Simulation summary

Ag₂CuPO₄ (P1), neutral Cu vacancy defect, 32-atom host supercell by DFT (PBEsol) (remark: doubtful: the cell isn't fully relaxed) -> total magnetization of the cell 0.407 μB, highest spin moment of any atom 0.148 μB
chalcopyrite ZnSiP2 (I-42d), Mn substituting for Si, 1 in 10 by r2SCAN meta-GGA -> total magnetization of the cell 3 μB, highest spin moment of any atom 3.339 μB
Ti₆Ga₂O (Fm3̄m), neutral Ga vacancy defect, 36-atom host supercell by r2SCAN meta-GGA (remark: doubtful: the moment doesn't fit the electron count, so bands are partly filled on this k-mesh) -> total magnetization of the cell 3.554 μB, highest spin moment of any atom 0.176 μB
CaPS₃ (P2₁/c), S-site I (site 3 of 3), 1 of 24 replaced by r2SCAN meta-GGA -> total magnetization of the cell 1 μB, highest spin moment of any atom 0.231 μB
CrPt₆Au (P4/mmm), Au-site Ga, 1 of 4 replaced by DFT (PBEsol) (remark: doubtful) -> total magnetization of the cell 8.103 μB
wolframite-type nickel(II) molybdate, Ni-site Sb, 1 of 4 replaced by r2SCAN meta-GGA -> total magnetization of the cell 5 μB, highest spin moment of any atom 1.596 μB
TlCdSbBr₆ (P312), neutral H in an interstitial position, 27-atom host supercell by DFT-LDA -> total magnetization of the cell 1 μB, highest spin moment of any atom 0.331 μB
inverse spinel diiron nickel tetraoxide (Imma), Ni-site Ga, 1 of 4 replaced by r2SCAN meta-GGA -> total magnetization of the cell 45 μB, highest spin moment of any atom 4.000 μB
FeNiSnO₄ (Imma), Fe-site Bi, 1 of 4 replaced by HSE06 hybrid DFT -> total magnetization of the cell 4.754 μB, highest spin moment of any atom 3.662 μB
LiB₆C (Amm2), neutral B vacancy defect (site 3 of 5), 64-atom host supercell by r2SCAN+rVV10 (remark: doubtful) -> total magnetization of the cell 0.333 μB, highest spin moment of any atom 0.035 μB
YFeC (P4₂/mmc), Y-site Sr, 1 of 8 replaced by HSE06 hybrid DFT (remark: doubtful) -> total magnetization of the cell 21.19 μB
Mg2GeO4 (Pbam), neutral Mg vacancy, 28-atom cell by rVV10 -> total magnetization of the cell 2 μB, highest spin moment of any atom 0.508 μB